{"formula": "Sr₁₀Sb₂Te₇", "sg": "R3̄m", "xc": "G0W0 with spin-orbit coupling", "calculated energy band gap [eV]": 1.98}
{"formula": "Zn₃Ti₂GeN₆", "sg": "Cm", "xc": "r²SCAN", "modulus of rigidity [GPa]": 70, "elastic modulus [GPa]": 185}
{"formula": "CaCd(SO₄)₂ (110)", "sg": "I4̄m2", "xc": "r²SCAN", "surface energy σ [J/m²]": 0.52}
{"formula": "CuAl₂Cr₃S₈", "sg": "R3m", "xc": "r²SCAN", "modulus of rigidity [GPa]": 50, "elastic modulus [GPa]": 128}
{"formula": "Cu(HSO4)2", "sg": "P-1", "xc": "r2SCAN+U+rVV10", "atomic volume [Å³ per atom]": 10.6}
{"formula": "Ba₄Mn₃Hf(PO₄)₈", "sg": "C2/m", "xc": "r2SCAN+U", "formation energy [eV/atom]": -2.77}
{"formula": "HfNi₆Pt₄ZnAl₈", "sg": "I4/mmm", "xc": "GGA-PBEsol", "atomic volume [Å³ per atom]": 13.0}
{"formula": "Ca4Ta2O9", "sg": "P21/c", "case": "(001) surface", "xc": "r²SCAN", "surface energy σ [J/m²]": 1.28}